Simulation summary

We ran DFT (r2SCAN) on V3Ga (P4/mmm) and found that its mean Bader charge (V) is 0.35 e and its mean Bader charge (Ga) is -1.04 e.
When monoclinic CsRb₃Au₂P₂ (Pm, #6) is calculated with r²SCAN+rVV10, the nearest neighbours (Au–P) is 2.40 Å, the nearest neighbours (Rb–P) is 3.42 Å and the nearest neighbours (Cs–P) is 3.55 Å.
When triclinic C₂₄H₂₄B₂O₆ (P1̄, #2) is calculated with r²SCAN+rVV10, the elastic constant (C11) is 18.6 GPa, the elastic constant (C12) is 9.9 GPa, the elastic constant (C13) is 9.0 GPa, the elastic constant (C22) is 43.8 GPa, the elastic constant (C23) is 23.4 GPa and the elastic constant (C33) is 21.2 GPa.
We ran DFT (r2SCAN) on MgTi6S12 (C2/m) and found that its volume is 19.6 Å³ per atom.